{"formula": "C24H30CdN4O10S2", "sg": "C2", "xc": "r²SCAN+rVV10", "nearest neighbours (N–H) [Å]": 1.01, "nearest neighbours (H–C) [Å]": 1.08, "nearest neighbours (C–O) [Å]": 1.25, "nearest neighbours (C–C) [Å]": 1.38, "nearest neighbours (O–S) [Å]": 1.44, "nearest neighbours (Cd–O) [Å]": 2.23}
{"formula": "Sr4CuZnW2O12", "sg": "P4/m", "xc": "DFT-r2SCAN", "sizes of spin moments (with spin-orbit coupling, Cu) [μB]": 0.71}
{"formula": "TlAgSO4", "sg": "P63", "xc": "DFT-r2SCAN", "electron mass (in the ab plane) [m_e]": 0.99, "electron mass (along c) [m_e]": 0.92}
{"formula": "CrFeRh", "sg": "I4mm", "xc": "DFT-r2SCAN", "reflectance (450 nm) [%]": 59, "reflectance (550 nm) [%]": 62, "reflectance (633 nm) [%]": 66, "reflectance (650 nm) [%]": 67}